| Formula | Case | Method | Remark | Result |
|---|---|---|---|---|
| interstitial H near the interface of Si3N4 on Si(111) | 2.4 Å into the Si from interface 1, bonded to 1 Si at charge +1, bonded to 1 Si at charge -1 | HSE06 hybrid DFT | one site in one model; one charge is only metastable; this method missed its lab check | E(+1/-1) − E$_{V}$, with E$_{V}$ of amorphous Si$_{3}$N$_{4}$ 2.77 eV; CTL (+1/-1) depth below the a-Si$_{3}$N$_{4}$ CBM 1.68 eV |
| interstitial H near the interface of amorphous Al2O3 on amorphous Si3N4 | 1.1 Å into the amorphous Si3N4 from interface 2, bonded to 1 O at charge +1, bonded to 1 Al + 1 Si at charge -1 | r2SCAN meta-GGA | one site in one model; a metastable level in HSE06; its depth differs with its charge; the same calculation in HSE06 missed its lab check | E(+1/0) − E$_{V}$, with E$_{V}$ of amorphous Si$_{3}$N$_{4}$ 1.56 eV |